First-principles data

## BaAuP (#194)
r2SCAN + spin-orbit coupling results
remark: The undoped crystal's own electrons and holes change the coefficient by 10 μV/K or more up to 10²⁰ per cm³ at 300 K, up to 10²⁰ at 600 K and up to 10²⁰ at 900 K, and the second set's often at heavier doping and lower temperature too. Those values, of which some even have their sign reversed, hang on the overlap, and on giving electrons and holes the same relaxation time. r2SCAN can close a real gap
equilibrium electron-hole pair density of the undoped crystal at 300 K: 1.4e+20 cm^-3
equilibrium electron-hole pair density of the undoped crystal at 600 K: 1.7e+20 cm^-3
equilibrium electron-hole pair density of the undoped crystal at 900 K: 2.2e+20 cm^-3

## Cu2SnTe3 (Imm2)
HSE06 + spin-orbit coupling results
equilibrium electron-hole pair density of the undoped crystal at 300 K: 1e+19 cm^-3
equilibrium electron-hole pair density of the undoped crystal at 600 K: 2.1e+19 cm^-3
equilibrium electron-hole pair density of the undoped crystal at 900 K: 3.9e+19 cm^-3

## SiTe (Cmc21)
r2SCAN + spin-orbit coupling results
remark: The undoped crystal's own electrons and holes change the coefficient by 10 μV/K or more up to 10¹⁸ per cm³ at 600 K and up to 10¹⁹ at 900 K, and the second set's often at heavier doping and lower temperature too. Those values, of which some even have their sign reversed, hang on the gap, and on giving electrons and holes the same relaxation time. r2SCAN usually makes a gap too narrow. HSE06 gives these bands a gap of 0.91 eV
equilibrium electron-hole pair density of the undoped crystal at 300 K: 1.7e+14 cm^-3
equilibrium electron-hole pair density of the undoped crystal at 600 K: 2.2e+17 cm^-3
equilibrium electron-hole pair density of the undoped crystal at 900 K: 3.2e+18 cm^-3

## YCuMgSe3 (P21/m)
HSE06 + spin-orbit coupling results
equilibrium electron-hole pair density of the undoped crystal at 900 K: 5.4e+15 cm^-3

## Ba4Sn2O (#11)
HSE06 + spin-orbit coupling results
equilibrium electron-hole pair density of the undoped crystal at 300 K: 3e+19 cm^-3
equilibrium electron-hole pair density of the undoped crystal at 600 K: 7.7e+19 cm^-3
equilibrium electron-hole pair density of the undoped crystal at 900 K: 1.4e+20 cm^-3

## Cs2P3 (#69)
r2SCAN + spin-orbit coupling results
remark: The undoped crystal's own electrons and holes change the coefficient by 10 μV/K or more up to 10¹⁸ per cm³ at 900 K, and the second set's often at heavier doping and lower temperature too. Those values hang on the gap, and on giving electrons and holes the same relaxation time. r2SCAN usually makes a gap too narrow. HSE06 gives these bands a gap of 1.37 eV
equilibrium electron-hole pair density of the undoped crystal at 600 K: 3.3e+15 cm^-3
equilibrium electron-hole pair density of the undoped crystal at 900 K: 2.4e+17 cm^-3

## CuGaTeSe (#160)
r2SCAN + spin-orbit coupling results
remark: The undoped crystal's own electrons and holes change the coefficient by 10 μV/K or more up to 10²⁰ per cm³ at 300 K, up to 10²¹ at 600 K and up to 10²¹ at 900 K, and the second set's often at heavier doping and lower temperature too. Those values, of which some even have their sign reversed, hang on the overlap, and on giving electrons and holes the same relaxation time. r2SCAN can close a real gap. HSE06 gives these bands no gap
equilibrium electron-hole pair density of the undoped crystal at 300 K: 2.7e+20 cm^-3
equilibrium electron-hole pair density of the undoped crystal at 600 K: 3.9e+20 cm^-3
equilibrium electron-hole pair density of the undoped crystal at 900 K: 5.3e+20 cm^-3

## CdAlSbS (#160)
r2SCAN + spin-orbit coupling results
remark: The undoped crystal's own electrons and holes change the coefficient by 10 μV/K or more up to 10¹⁸ per cm³ at 600 K and up to 10¹⁹ at 900 K, and the second set's often at heavier doping and lower temperature too. Those values hang on the gap, and on giving electrons and holes the same relaxation time. r2SCAN usually makes a gap too narrow. HSE06 gives these bands a gap of 0.83 eV
equilibrium electron-hole pair density of the undoped crystal at 300 K: 2.6e+14 cm^-3
equilibrium electron-hole pair density of the undoped crystal at 600 K: 1e+17 cm^-3
equilibrium electron-hole pair density of the undoped crystal at 900 K: 1e+18 cm^-3

## CoSb2 (#58)
HSE06 + spin-orbit coupling results
equilibrium electron-hole pair density of the undoped crystal at 300 K: 7.1e+21 cm^-3
equilibrium electron-hole pair density of the undoped crystal at 600 K: 7.2e+21 cm^-3
equilibrium electron-hole pair density of the undoped crystal at 900 K: 7.2e+21 cm^-3

## In2SeS2 (#164)
HSE06 + spin-orbit coupling results
equilibrium electron-hole pair density of the undoped crystal at 600 K: 8.3e+15 cm^-3
equilibrium electron-hole pair density of the undoped crystal at 900 K: 4.2e+17 cm^-3

## YPt2B (#180)
r2SCAN + spin-orbit coupling results
remark: The undoped crystal's own electrons and holes change the coefficient by 10 μV/K or more up to 10²¹ per cm³ at 300 K, up to 10²¹ at 600 K and up to 10²¹ at 900 K, and the second set's often at heavier doping and lower temperature too. Those values, of which some even have their sign reversed, hang on the overlap, and on giving electrons and holes the same relaxation time. r2SCAN can close a real gap. HSE06 gives these bands no gap
equilibrium electron-hole pair density of the undoped crystal at 300 K: 4.9e+20 cm^-3
equilibrium electron-hole pair density of the undoped crystal at 600 K: 5.9e+20 cm^-3
equilibrium electron-hole pair density of the undoped crystal at 900 K: 7.2e+20 cm^-3

## ZrGeTe (#129)
r2SCAN + spin-orbit coupling results
remark: The undoped crystal's own electrons and holes change the coefficient by 10 μV/K or more up to 10²¹ per cm³ at 300 K, up to 10²¹ at 600 K and up to 10²¹ at 900 K, and the second set's often at heavier doping and lower temperature too. Those values, of which some even have their sign reversed, hang on the overlap, and on giving electrons and holes the same relaxation time. r2SCAN can close a real gap. HSE06 gives these bands no gap
equilibrium electron-hole pair density of the undoped crystal at 300 K: 7.5e+20 cm^-3
equilibrium electron-hole pair density of the undoped crystal at 600 K: 7.9e+20 cm^-3
equilibrium electron-hole pair density of the undoped crystal at 900 K: 8.6e+20 cm^-3

## CdInSbSe (#160)
r2SCAN + spin-orbit coupling results
remark: The undoped crystal's own electrons and holes change the coefficient by 10 μV/K or more up to 10¹⁸ per cm³ at 300 K, up to 10¹⁹ at 600 K and up to 10²⁰ at 900 K, and the second set's often at heavier doping and lower temperature too. Those values, of which some even have their sign reversed, hang on the gap, and on giving electrons and holes the same relaxation time. r2SCAN usually makes a gap too narrow. HSE06 gives these bands a gap of 0.18 eV
equilibrium electron-hole pair density of the undoped crystal at 300 K: 7.4e+17 cm^-3
equilibrium electron-hole pair density of the undoped crystal at 600 K: 3.3e+18 cm^-3
equilibrium electron-hole pair density of the undoped crystal at 900 K: 8.2e+18 cm^-3

## CaCu2P2 (#139)
r2SCAN + spin-orbit coupling results
remark: The undoped crystal's own electrons and holes change the coefficient by 10 μV/K or more up to 10²¹ per cm³ at 300 K, up to 10²¹ at 600 K and up to 10²¹ at 900 K, and the second set's often at heavier doping and lower temperature too. Those values, of which some even have their sign reversed, hang on the overlap, and on giving electrons and holes the same relaxation time. r2SCAN can close a real gap
equilibrium electron-hole pair density of the undoped crystal at 300 K: 1.4e+21 cm^-3
equilibrium electron-hole pair density of the undoped crystal at 600 K: 1.4e+21 cm^-3
equilibrium electron-hole pair density of the undoped crystal at 900 K: 1.6e+21 cm^-3

## Ta2Ru3Sn2 (#160)
HSE06 + spin-orbit coupling results
equilibrium electron-hole pair density of the undoped crystal at 600 K: 1.6e+16 cm^-3
equilibrium electron-hole pair density of the undoped crystal at 900 K: 5.9e+17 cm^-3

## KCuHfS3 (#63)
HSE06 + spin-orbit coupling results
equilibrium electron-hole pair density of the undoped crystal at 900 K: 5.8e+15 cm^-3

## Pt5TlAs (#123)
r2SCAN + spin-orbit coupling results
remark: The undoped crystal's own electrons and holes change the coefficient by 10 μV/K or more up to 10²⁰ per cm³ at 300 K, up to 10²¹ at 600 K and up to 10²¹ at 900 K, and the second set's often at heavier doping and lower temperature too. Those values, of which some even have their sign reversed, hang on the overlap, and on giving electrons and holes the same relaxation time. r2SCAN can close a real gap. HSE06 gives these bands no gap
equilibrium electron-hole pair density of the undoped crystal at 300 K: 1.2e+21 cm^-3
equilibrium electron-hole pair density of the undoped crystal at 600 K: 1.3e+21 cm^-3
equilibrium electron-hole pair density of the undoped crystal at 900 K: 1.4e+21 cm^-3